DFT results

Within RPBE//r2SCAN+rVV10, octylphosphonic acid adsorbed on W (110), bare (1.48 nm² supercell) (remark: not checked against measurements; crowded by its periodic images) is found to have an energy of molecular adsorption, with negative values meaning bound of -0.12 eV.